Simulation summary

| Crystal | Space group | System | Functional | Carrier drift mobility in the a direction at room temperature [cm²/Vs] | 300 K charge-carrier drift mobility parallel to the c-axis [cm²/Vs] |
|---|---|---|---|---|---|
| ordered ZnTe0.5Se0.5 | P-4m2, No. 115 | electron transport | PBEsol on HSE06 bands with spin–orbit coupling | 910 | 960 |